First-principles data

[RPBE] N diffusion along the coincidence interface of Ru(0001) with O-terminated α-quartz SiO2(0001), matched at 13:4 surface cells, rotated by 13.9°, SiO2 strained by -0.9% and -0.9% (remark: the same calculation in r2SCAN missed its lab check; an idealized interface; some host atoms leave their sites in the lowest form): interstitial N migration energy along [2-1-10] = 2.04 eV, interstitial N migration energy along [01-10] = 2.04 eV
[DFT-PBEsol] N diffusion along the coincidence interface of Rh(111) with N-terminated wurtzite AlN(000-1), matched at 4:3 surface cells, rotated by 30°, AlN strained by -0.1% and -0.1% (remark: the same calculation in r2SCAN missed its lab check; an idealized interface): interstitial N migration energy along [-101] = 1.15 eV, interstitial N migration energy along [1-21] = 1.15 eV
[RPBE+D4] N diffusion in bulk Ir (remark: the same calculation in r2SCAN missed its lab check): diffusion barrier of interstitial N = 2.11 eV